Computed values

formula, symmetry, system, method, remark, result
ordered ZnSiAs0.5P1.5, C2, temperature: 300 K, r²SCAN, -, 50% quantile of the κL-weighted phonon frequency distribution 48 1/cm; 90% quantile of the κL-weighted phonon frequency distribution 94 1/cm
FeMn2Sr3O9, P-3m1, temperature: 600 K, r²SCAN+U, "metallic, and in good metals electrons carry most of the heat; the lattice part leaves out scattering by electrons, so may be too high", lattice thermal conductivity (kL) 3.1 W m-1 K-1; kL (no isotope scattering) 3.1 W m-1 K-1; lattice thermal conductivity κL for 100 nm grains 2.8 W m-1 K-1; lattice thermal diffusivity αL 0.91 mm²/s; CV 3.43 MJ/(m³ K); heat-capacity-weighted relative anharmonic linewidth (% of phonon frequency) 6.0
Sc2SrS4, Pnma, -, r²SCAN, -, F_vib(50 K) 39 meV atom⁻¹; F_vib(100 K) 36 meV atom⁻¹; F_vib(200 K) 22 meV atom⁻¹; F_vib(298 K) -2 meV atom⁻¹; F_vib(600 K) -119 meV atom⁻¹; F_vib(1000 K) -332 meV atom⁻¹
GaIrRuZr, F-43m, temperature: 600 K, r²SCAN, -, cubic anharmonic force as a percentage of the harmonic force at classical thermal displacements 15; Γ_4ph as a percentage of Γ_total for heat-carrying phonons 13; percentage contribution of tunneling to thermal conductivity 2
MgSr4Si2N6, Fddd, hole carriers, HSE06 + SOC, -, thermopower at 300 K for a doping level of 1e+18 cm⁻³ 675 uV/K; thermopower at 300 K for a doping level of 1e+19 cm⁻³ 477 uV/K; thermopower at 300 K for a doping level of 1e+20 cm⁻³ 278 uV/K; thermopower at 300 K for a doping level of 1e+21 cm⁻³ 81 uV/K
ZrCuYS4, Imma, -, r²SCAN, -, E_above_hull 8 meV atom⁻¹; cohesion energy 5.33 eV atom⁻¹; crystal density 4.06 g/cm^3
BiCaO3, R3, electrons as charge carriers, r²SCAN + SOC, -, thermopower at 600 K for a doping level of 1e+18 cm⁻³ -796 uV/K; thermopower at 600 K for a doping level of 1e+19 cm⁻³ -597 uV/K; thermopower at 600 K for a doping level of 1e+20 cm⁻³ -399 uV/K; thermopower at 600 K for a doping level of 1e+21 cm⁻³ -199 uV/K
CaSr2S3, Immm, temperature: 300 K, r²SCAN+rVV10, -, median phonon mean free path for heat conduction 47 nm; median vg of heat-carrying phonons 2.8 km/s; median τph (heat carriers) 16 ps
ZnCa2PN, P21/m, temperature: 600 K, r²SCAN, -, a-axis κph within one 100 nm crystallite 2.0 W m-1 K-1; intragrain lattice thermal conductivity along b for a grain size of 100 nm 2.7 W m-1 K-1; lattice thermal conductivity κL of an individual 100 nm crystallite along the c axis 1.4 W m-1 K-1
ZrBeSi, P63/mmc, holes, HSE06 + SOC, -, thermopower at 900 K for a doping level of 1e+18 cm⁻³ -17 uV/K; thermopower at 900 K for a doping level of 1e+19 cm⁻³ -16 uV/K; thermopower at 900 K for a doping level of 1e+20 cm⁻³ -11 uV/K; thermopower at 900 K for a doping level of 1e+21 cm⁻³ 39 uV/K
TiGeTe6, C2/m, holes, r²SCAN + SOC, "The undoped crystal's own electrons and holes change the coefficient by 10 μV/K or more up to 10¹⁹ per cm³ at 600 K and up to 10²⁰ at 900 K, and the second set's often at heavier doping and lower temperature too. Those values, of which some even have their sign reversed, hang on the gap, and on giving electrons and holes the same relaxation time. r2SCAN usually makes a gap too narrow. HSE06 gives these bands a gap of 0.48 eV", thermopower at 300 K for a doping level of 1e+18 cm⁻³ 521 uV/K; thermopower at 300 K for a doping level of 1e+19 cm⁻³ 328 uV/K; thermopower at 300 K for a doping level of 1e+20 cm⁻³ 143 uV/K; thermopower at 300 K for a doping level of 1e+21 cm⁻³ 7 uV/K
Rb2CO3 (rubidium carbonate), P21/c, -, r²SCAN, -, Frohlich constant for electrons 4.41; electron polaron binding energy 156 meV; electron-polaron mass m_pol 1.7 m_0; average energy of the polar longitudinal-optic modes 33 meV
FeHfGe, P-62m, -, r²SCAN, -, mean Hf on-site force constant 186 N/m; mean Fe on-site force constant 132 N/m; mean Ge on-site force constant 203 N/m
ordered Ba0.5Sr0.5CrO4, R-3, electrons as charge carriers, HSE06 + SOC, "The electrons are so heavy that they may hop rather than move in bands, which the calculation assumes", highest power factor normalised by the relaxation time at 300 K 13 ×10¹⁰ W/(m K² s); highest power factor normalised by the relaxation time at 600 K 12 ×10¹⁰ W/(m K² s); highest power factor normalised by the relaxation time at 900 K 10 ×10¹⁰ W/(m K² s)
TiP2O7 (titanium pyrophosphate), Pa-3, electrons as charge carriers, HSE06 + SOC, -, thermopower at 600 K for a doping level of 1e+18 cm⁻³ -720 uV/K; thermopower at 600 K for a doping level of 1e+19 cm⁻³ -522 uV/K; thermopower at 600 K for a doping level of 1e+20 cm⁻³ -325 uV/K; thermopower at 600 K for a doping level of 1e+21 cm⁻³ -138 uV/K
MoSrBa2O6, I4/m, electrons as charge carriers, HSE06 + SOC, -, highest power factor normalised by the relaxation time at 300 K 11 ×10¹⁰ W/(m K² s); highest power factor normalised by the relaxation time at 600 K 32 ×10¹⁰ W/(m K² s); highest power factor normalised by the relaxation time at 900 K 47 ×10¹⁰ W/(m K² s)